Computed values

## Fe3Pd12Ag (P4/mmm)
DFT (r2SCAN) results
magnetisation μ_0M: 0.70 T
spin polarization at the Fermi level: -48 %

## CsKIrF6 (P312)
DFT (r2SCAN) results
magnetisation μ_0M: 0.058 T

## BaYbAsBr (R3m)
r2SCAN+rVV10 results
magnetisation μ_0M: 0.005 T
spin polarization at the Fermi level: -72 %

## Ca2Ni15Al2 (R-3m)
DFT (r2SCAN) results
magnetisation μ_0M: 0.29 T
spin polarization at the Fermi level: -47 %